## monoclinic GdNbO$_{4}$(010) covered by cubic AlP(110)
r²SCAN+rVV10 with HSE06 band edges results
remark: 4f levels left out
valence band offset E$_{v}$(AlP) − E$_{v}$(GdNbO$_{4}$): 3.35 eV
conduction band offset E$_{c}$(AlP) − E$_{c}$(GdNbO$_{4}$): 0.43 eV

## R-3m KPrTe2(10-11) on F-43m InAs(110)
r²SCAN+rVV10 with HSE06 band edges results
remark: 4f levels left out
valence band offset E$_{v}$(KPrTe$_{2}$) − E$_{v}$(InAs): -0.28 eV
conduction band offset E$_{c}$(KPrTe$_{2}$) − E$_{c}$(InAs): 1.03 eV

## F-43m AlP(110) on Pnnm OsAs2(010)
r²SCAN+rVV10 with HSE06 band edges results
valence band offset E$_{v}$(AlP) − E$_{v}$(OsAs$_{2}$): -0.16 eV
conduction band offset E$_{c}$(AlP) − E$_{c}$(OsAs$_{2}$): 0.85 eV

## orthorhombic CaZrO$_{3}$(010) covered by cubic Li$_{2}$Se(110)
r²SCAN+rVV10 with HSE06 band edges results
valence band offset E$_{v}$(Li$_{2}$Se) − E$_{v}$(CaZrO$_{3}$): 2.25 eV
conduction band offset E$_{c}$(Li$_{2}$Se) − E$_{c}$(CaZrO$_{3}$): 0.30 eV

## cubic BP(110) covered by stannite Ag$_{2}$ZnSnS$_{4}$(001)
r²SCAN+rVV10 with HSE06 band edges results
valence band offset E$_{v}$(Ag$_{2}$ZnSnS$_{4}$) − E$_{v}$(BP): 0.48 eV
conduction band offset E$_{c}$(Ag$_{2}$ZnSnS$_{4}$) − E$_{c}$(BP): -0.14 eV

## P-4m2 AlGaAs2(112) [zincblende (110)] on Fd-3m Si(110), fit 3
r²SCAN+rVV10 with HSE06 band edges results
remark: not checked against measurements
valence band offset E$_{v}$(AlGaAs$_{2}$) − E$_{v}$(Si): -0.15 eV
conduction band offset E$_{c}$(AlGaAs$_{2}$) − E$_{c}$(Si): 0.49 eV

## cubic C(111) covered by rhombohedral CuRhO$_{2}$(01$\bar{1}$2)
r²SCAN+rVV10 with HSE06 band edges results
valence band offset E$_{v}$(CuRhO$_{2}$) − E$_{v}$(C): 0.40 eV
conduction band offset E$_{c}$(CuRhO$_{2}$) − E$_{c}$(C): -2.62 eV

## cubic Si(111) covered by tetragonal ScPO$_{4}$(100)
r²SCAN+rVV10 with HSE06 band edges results
valence band offset E$_{v}$(ScPO$_{4}$) − E$_{v}$(Si): -4.89 eV
conduction band offset E$_{c}$(ScPO$_{4}$) − E$_{c}$(Si): 0.70 eV

## cubic InSb(110) covered by cubic AlP(110)
r²SCAN+rVV10 with HSE06 band edges results
valence band offset E$_{v}$(AlP) − E$_{v}$(InSb): -0.97 eV
conduction band offset E$_{c}$(AlP) − E$_{c}$(InSb): 1.21 eV

## TiO$_{2}$(110) [P4$_{2}$/mnm] covered by tetragonal CuInSe$_{2}$(101)
r²SCAN+rVV10 with HSE06 band edges results
valence band offset E$_{v}$(CuInSe$_{2}$) − E$_{v}$(TiO$_{2}$): 2.51 eV
conduction band offset E$_{c}$(CuInSe$_{2}$) − E$_{c}$(TiO$_{2}$): -0.12 eV

## NaCl-type NaH(100) covered by rhombohedral BaSiF$_{6}$(11$\bar{2}$0)
r²SCAN+rVV10 with HSE06 band edges results
valence band offset E$_{v}$(BaSiF$_{6}$) − E$_{v}$(NaH): -5.01 eV
conduction band offset E$_{c}$(BaSiF$_{6}$) − E$_{c}$(NaH): 0.41 eV

## Pm-3m RbMnF3(100) on Im-3 IrP3(100)
r²SCAN+rVV10 with HSE06 band edges results
valence band offset E$_{v}$(RbMnF$_{3}$) − E$_{v}$(IrP$_{3}$): -2.18 eV
conduction band offset E$_{c}$(RbMnF$_{3}$) − E$_{c}$(IrP$_{3}$): 2.61 eV

## F-43m ScNiSb(110) on I-42d ZnSnAs2(110)
r²SCAN+rVV10 with HSE06 band edges results
valence band offset E$_{v}$(ScNiSb) − E$_{v}$(ZnSnAs$_{2}$): 0.84 eV
conduction band offset E$_{c}$(ScNiSb) − E$_{c}$(ZnSnAs$_{2}$): 0.55 eV

## P63/mmc MoSe2(0001) on Fm-3m GeTe(111)
r²SCAN+rVV10 with HSE06 band edges results
valence band offset E$_{v}$(MoSe$_{2}$) − E$_{v}$(GeTe): -0.82 eV
conduction band offset E$_{c}$(MoSe$_{2}$) − E$_{c}$(GeTe): 0.30 eV

## R-3 ZnSnF6(01-12) on F-43m SiC(110)
r²SCAN+rVV10 with HSE06 band edges results
valence band offset E$_{v}$(ZnSnF$_{6}$) − E$_{v}$(SiC): -5.05 eV
conduction band offset E$_{c}$(ZnSnF$_{6}$) − E$_{c}$(SiC): -0.95 eV

## monoclinic Lu$_{2}$WO$_{6}$(001) covered by tetragonal CuGaS$_{2}$(110)
r²SCAN+rVV10 with HSE06 band edges results
valence band offset E$_{v}$(CuGaS$_{2}$) − E$_{v}$(Lu$_{2}$WO$_{6}$): 2.71 eV
conduction band offset E$_{c}$(CuGaS$_{2}$) − E$_{c}$(Lu$_{2}$WO$_{6}$): 0.15 eV

## Fd-3m Lu2Ti2O7(110) on Fm-3m Tl2PtCl6(110)
r²SCAN+rVV10 with HSE06 band edges results
valence band offset E$_{v}$(Lu$_{2}$Ti$_{2}$O$_{7}$) − E$_{v}$(Tl$_{2}$PtCl$_{6}$): -0.06 eV
conduction band offset E$_{c}$(Lu$_{2}$Ti$_{2}$O$_{7}$) − E$_{c}$(Tl$_{2}$PtCl$_{6}$): 1.66 eV

## trigonal La$_{2}$O$_{2}$Se(01$\bar{1}$1) covered by tetragonal BaTe$_{3}$(001)
r²SCAN+rVV10 with HSE06 band edges results
valence band offset E$_{v}$(BaTe$_{3}$) − E$_{v}$(La$_{2}$O$_{2}$Se): -0.38 eV
conduction band offset E$_{c}$(BaTe$_{3}$) − E$_{c}$(La$_{2}$O$_{2}$Se): -2.25 eV

## R3m Sb2TeSe2(0001) on I4/mmm SrO2(001)
r²SCAN+rVV10 with HSE06 band edges results
valence band offset E$_{v}$(Sb$_{2}$TeSe$_{2}$) − E$_{v}$(SrO$_{2}$): 1.09 eV
conduction band offset E$_{c}$(Sb$_{2}$TeSe$_{2}$) − E$_{c}$(SrO$_{2}$): -3.11 eV

## R-3m B(01-12) on R-3m Bi2Se3(0001)
r²SCAN+rVV10 with HSE06 band edges results
valence band offset E$_{v}$(B) − E$_{v}$(Bi$_{2}$Se$_{3}$): 0.67 eV

## monoclinic La$_{2}$Si$_{2}$O$_{7}$(011) covered by zinc-blende BeTe(110)
r²SCAN+rVV10 with HSE06 band edges results
valence band offset E$_{v}$(BeTe) − E$_{v}$(La$_{2}$Si$_{2}$O$_{7}$): 1.71 eV
conduction band offset E$_{c}$(BeTe) − E$_{c}$(La$_{2}$Si$_{2}$O$_{7}$): -2.85 eV

## tetragonal ZnGeAs$_{2}$(101) covered by tetragonal MgSiAs$_{2}$(101), coincidence cell 3
r²SCAN+rVV10 with dielectric-dependent hybrid r²SCAN band edges results
remark: not checked against measurements
valence band offset E$_{v}$(MgSiAs$_{2}$) − E$_{v}$(ZnGeAs$_{2}$): -0.70 eV
conduction band offset E$_{c}$(MgSiAs$_{2}$) − E$_{c}$(ZnGeAs$_{2}$): 0.30 eV

## chalcopyrite CuBS$_{2}$(103) covered by cubic InSb(100)
r²SCAN+rVV10 with HSE06 band edges results
valence band offset E$_{v}$(InSb) − E$_{v}$(CuBS$_{2}$): 1.37 eV
conduction band offset E$_{c}$(InSb) − E$_{c}$(CuBS$_{2}$): -1.28 eV

## hexagonal GaN(11$\bar{2}$0) covered by trigonal BaMg$_{2}$As$_{2}$(0001)
r²SCAN+rVV10 with HSE06 band edges results
valence band offset E$_{v}$(BaMg$_{2}$As$_{2}$) − E$_{v}$(GaN): 0.82 eV
conduction band offset E$_{c}$(BaMg$_{2}$As$_{2}$) − E$_{c}$(GaN): -0.80 eV